We ran MACE-MPA-0 (machine-learned potential) on In2Ga2P3Sb in #38 (+1% biaxial strain in the (010) plane) and found that its E_strained − E_unstrained is 1.785 meV per atom and its mean in-plane stress σ_∥ (positive = tensile) is 1.109 GPa.
We ran PET-OMat-S (machine-learned potential) on Li3Bi in #194 (-0.8% uniaxial strain along [0001]) and found that its E_strained − E_unstrained is 0.275 meV per atom and its uniaxial normal stress (compression negative) is -0.538 GPa.
When TiTaW2 in #164 (+2% uniaxial strain along [11-20]) is calculated with PET-OMAD-S (machine-learned potential), the E_strained − E_unstrained is 2.677 meV per atom and the uniaxial normal stress (compression negative) is 2.732 GPa.
When InGa3As2Sb2 in #38 (+4.5% biaxial strain in the (010) plane, other dimensions held) is calculated with PET-OMat-S (machine-learned potential), the E_strained − E_unstrained is 36.87 meV per atom and the mean in-plane stress σ_∥ (positive = tensile) is 4.145 GPa.
We ran GGA-PBE on Ca2Sc2CAs2 in #187 (+3.6% uniaxial strain along [0001]) and found that its E_strained − E_unstrained is 8.228 meV per atom and its uniaxial normal stress (compression negative) is 3.116 GPa.
When Au7Zn in #10 (+0.75% uniaxial strain along [010]) is calculated with MACE-MPA-0 (machine-learned potential), the E_strained − E_unstrained is 0.091 meV per atom and the uniaxial normal stress (compression negative) is 0.215 GPa.
When Au5Ag2 in #166 (+1.5% biaxial strain in the (0001) plane, other dimensions held) is calculated with PET-OMAD-S (machine-learned potential), the E_strained − E_unstrained is 7.109 meV per atom and the mean in-plane stress σ_∥ (positive = tensile) is 4.376 GPa.
We ran rigid-ion Morse (force field) on SnGeO4 in #13 (-3.6% biaxial strain in the (100) plane, other dimensions held) and found that its E_strained − E_unstrained is 52.35 meV per atom and its mean in-plane stress σ_∥ (positive = tensile) is -24.01 GPa.
We ran PW91 on LaYAl2O6 in P4/mmm (-1.5% biaxial strain in the (001) plane) and found that its E_strained − E_unstrained is 6.443 meV per atom and its mean in-plane stress σ_∥ (positive = tensile) is -6.316 GPa.
When Ce3ZrO8 in #15 (+2.4% biaxial strain in the (010) plane) is calculated with GGA-PBEsol, the E_strained − E_unstrained is 15.92 meV per atom and the mean in-plane stress σ_∥ (positive = tensile) is 7.920 GPa.
When Ti2InC in #194 (+1.5% biaxial strain in the (11-20) plane, other dimensions held) is calculated with PET-OMAD-S (machine-learned potential), the E_strained − E_unstrained is 6.176 meV per atom and the mean in-plane stress σ_∥ (positive = tensile) is 4.322 GPa.
When Ru3Rh2Al5 in P4/mmm (+2% biaxial strain in the (100) plane) is calculated with GGA-PBE (remark: doubtful: it includes the strain energy of another functional's geometry), the E_strained − E_unstrained is -2.209 meV per atom.
We ran PET-OMAD-S (machine-learned potential) on Pt2CuAl in #123 (+1.5% uniaxial strain along [110]) and found that its E_strained − E_unstrained is 2.026 meV per atom and its uniaxial normal stress (compression negative) is 3.033 GPa.
We ran GFN1-xTB (tight binding) on B3PAs2 in #44 (+0.8% biaxial strain in the (100) plane) and found that its E_strained − E_unstrained is 1.941 meV per atom and its mean in-plane stress σ_∥ (positive = tensile) is 3.011 GPa.
We ran GGA-PBEsol on Al2TiO5 in #36 (+2% uniaxial strain along [010]) and found that its E_strained − E_unstrained is 3.233 meV per atom and its uniaxial normal stress (compression negative) is 5.260 GPa.
When TiPt3S6Se2 in #156 (+1.2% biaxial strain in the (0001) plane) is calculated with PBE+D3(BJ), the E_strained − E_unstrained is 3.048 meV per atom and the mean in-plane stress σ_∥ (positive = tensile) is 2.227 GPa.
We ran r²SCAN on NaCrSe2 in #166 (+3% biaxial strain in the (0001) plane, other dimensions held) (remark: doubtful) and found that its E_strained − E_unstrained is 15.79 meV per atom.
We ran DFT-LDA on a 2D sheet of HfZrSe10 (+1% biaxial strain in its plane) and found that its E_strained − E_unstrained is 1.915 meV per atom and its average in-plane stress σ_2D (+ tensile, − compressive) is 0.881 N/m.
We ran PET-OMAD-S (machine-learned potential) on ZrSiC2 in #186 (+1.5% biaxial strain in the (0001) plane, other dimensions held) and found that its E_strained − E_unstrained is 6.523 meV per atom and its mean in-plane stress σ_∥ (positive = tensile) is 5.120 GPa.
When Ti2PtNiSi2 in Pmn21 (+1.5% biaxial strain in the (010) plane, other dimensions held) is calculated with SevenNet-l3i5 (machine-learned potential), the E_strained − E_unstrained is 7.591 meV per atom and the mean in-plane stress σ_∥ (positive = tensile) is 5.547 GPa.
When PbCaSb4O12 in #162 (+1% uniaxial strain along [1-100]) is calculated with PET-MAD-S 1.6 (machine-learned potential), the E_strained − E_unstrained is 0.723 meV per atom and the uniaxial normal stress (compression negative) is 1.686 GPa.
We ran vdW-DF-C09 on Rb2Se3 in #36 (-2.25% uniaxial strain along [010]) and found that its E_strained − E_unstrained is 1.256 meV per atom and its uniaxial normal stress (compression negative) is -0.574 GPa.
When CdZnS2 in #156 (+3% biaxial strain in the (0001) plane) is calculated with PET-OMat-S (machine-learned potential), the E_strained − E_unstrained is 13.09 meV per atom and the mean in-plane stress σ_∥ (positive = tensile) is 2.911 GPa.
We ran GGA-PBE on alpha-quartz SiO2 in P3221 (+2.4% biaxial strain in the (10-10) plane, other dimensions held) and found that its E_strained − E_unstrained is 4.095 meV per atom and its mean in-plane stress σ_∥ (positive = tensile) is 2.259 GPa.
When NiAs-type MoN in #194 (+2.25% uniaxial strain along [0001]) is calculated with DFT-LDA (remark: doubtful), the E_strained − E_unstrained is 10.85 meV per atom.
When InGaSeTe in R3m (+1.2% biaxial strain in the (0001) plane) is calculated with RPBE+D3, the E_strained − E_unstrained is 1.903 meV per atom and the mean in-plane stress σ_∥ (positive = tensile) is 0.879 GPa.
We ran AM05 on cubic perovskite BaZrO3 (+2% biaxial strain in the (110) plane, other dimensions held) and found that its E_strained − E_unstrained is 12.85 meV per atom and its mean in-plane stress σ_∥ (positive = tensile) is 6.822 GPa.
When Ba2SrTi3O9 in #25 (+1% uniaxial strain along [100]) is calculated with GGA-PBE, the E_strained − E_unstrained is 0.754 meV per atom and the uniaxial normal stress (compression negative) is 1.875 GPa.
When Ti3Co3Ge2Si in #174 (-2% biaxial strain in the (0001) plane) is calculated with SevenNet-0 (machine-learned potential), the E_strained − E_unstrained is 5.942 meV per atom and the mean in-plane stress σ_∥ (positive = tensile) is -3.725 GPa.
We ran rev-vdW-DF2 on GeSb2S2Te2 in #160 (+3% biaxial strain in the (0001) plane, other dimensions held) (remark: doubtful) and found that its E_strained − E_unstrained is 15.38 meV per atom.
We ran MACE-MPA-0+D3(BJ) (machine-learned potential) on W2Mo2S7Se in #8 (+0.5% uniaxial strain along [001]) and found that its E_strained − E_unstrained is 0.325 meV per atom and its uniaxial normal stress (compression negative) is 1.169 GPa.
When CdHgBe2S4 in #156 (+0.75% uniaxial strain along [0001]) is calculated with PBE+rVV10L, the E_strained − E_unstrained is 0.423 meV per atom and the uniaxial normal stress (compression negative) is 0.972 GPa.